crystal & symmetry & theory & result \\
\hline
Ge2Te3I4 & R-3m & r²SCAN+D4 & calculated density 5.32 g/cm^3; signed distance to the hull of all other phases (positive above) 35 meV per atom \\
LuYTe6 & Amm2 & r²SCAN+rVV10 & calculated density 7.23 g/cm^3; signed distance to the hull of all other phases (positive above) 16 meV per atom; cohesion energy 4.00 eV per atom; density of states at the Fermi level 0.21 per eV per atom \\
Be2As2Te & P222_1 & r2SCAN & calculated density 4.59 g/cm^3; signed distance to the hull of all other phases (positive above) 111 meV per atom; cohesion energy 3.34 eV per atom \\
Zr2HgN & P6_3/mmc & PBEsol, Reuss's bound at 300 K & Reuss lower bound on the bulk modulus at T = 300 K from GGA-PBEsol 144 GPa \\